{"formula": "LaVO3", "sg": "Imma, no. 74", "xc": "PET-OMat-S (machine-learned potential)", "bulk modulus [GPa]": 168}
{"formula": "Ti3Si", "sg": "Fm-3m, no. 225", "xc": "HSEsol", "bulk modulus [GPa]": 149}
{"formula": "Ga4AlAs3Sb2", "sg": "Imm2, no. 44", "xc": "SevenNet-0+D3(BJ) (machine-learned potential)", "bulk modulus [GPa]": 56}
{"formula": "W2CrMn", "sg": "Fm-3m, no. 225", "case": "in the unit cell of V2CrMn", "xc": "DFT-r2SCAN", "bulk modulus [GPa]": 491}
{"formula": "MoPt2Se5Te", "sg": "P3m1", "xc": "r2SCAN+rVV10", "bulk modulus [GPa]": 41}
{"formula": "Co6GaAl5", "sg": "Cmmm, no. 65", "xc": "SevenNet-0 (machine-learned potential)", "bulk modulus [GPa]": 189}
{"formula": "Hf5S4", "sg": "I4/m, no. 87", "xc": "PET-OMat-S (machine-learned potential)", "bulk modulus [GPa]": 102}
{"formula": "tetragonal Pt2Si", "xc": "vdW-DF-cx", "bulk modulus [GPa]": 220}
{"formula": "NbRu2Al3", "sg": "P4/mmm, no. 123", "xc": "PET-OMat-S (machine-learned potential)", "bulk modulus [GPa]": 172}
{"formula": "InB4PSb4", "sg": "I-4, no. 82", "xc": "MACE-MPA-0 (machine-learned potential)", "bulk modulus [GPa]": 93}
{"formula": "Rb2SeI6", "sg": "Fm-3m, no. 225", "xc": "DFT-PBEsol", "bulk modulus [GPa]": 14}
{"formula": "Pb2BiI", "sg": "R-3m, no. 166", "xc": "MACE-MPA-0 (machine-learned potential)", "bulk modulus [GPa]": 29}
{"formula": "SrV2O5", "sg": "Pmmn, no. 59", "xc": "DFT-r2SCAN", "bulk modulus [GPa]": 71}
{"formula": "Ga2AlB2As5", "sg": "R3m, no. 160", "case": "R3m ordered phase, 30% dissimilar pairs", "xc": "SevenNet-0 (machine-learned potential)", "bulk modulus [GPa]": 72}
{"formula": "V2PdAu", "sg": "P4/mmm, no. 123", "xc": "DFT (LDA)", "bulk modulus [GPa]": 232}
{"formula": "Pd2InTe", "sg": "P-6m2", "xc": "DFT-PBEsol", "bulk modulus [GPa]": 115}
{"formula": "PdIn2", "sg": "I4/mcm, no. 140", "xc": "HSE12s", "bulk modulus [GPa]": 83}
{"formula": "MnRu3Ga4", "sg": "P4/mmm", "xc": "DFT-HSE06", "remark": "doubtful", "bulk modulus [GPa]": 162}
{"formula": "V2W4C3N3", "sg": "P3m1", "xc": "DFT-r2SCAN", "bulk modulus [GPa]": 368}
{"formula": "Li5CoSeO2", "sg": "P4/mmm", "xc": "DFT-PBEsol", "bulk modulus [GPa]": 53}
{"formula": "Lu2Si2Se7", "sg": "C2/m", "xc": "DFT-r2SCAN", "bulk modulus [GPa]": 53}
{"formula": "LuOH", "sg": "F-43m, no. 216", "xc": "PBEsol+D3(BJ)", "bulk modulus [GPa]": 151}
{"formula": "CuAl3P2Te2", "sg": "P-4m2", "xc": "DFT-PBEsol", "bulk modulus [GPa]": 72}
{"formula": "MgCdHgSe3", "sg": "C222_1, no. 20", "xc": "PET-MAD-S 1.6+D3(BJ) (machine-learned potential)", "bulk modulus [GPa]": 48}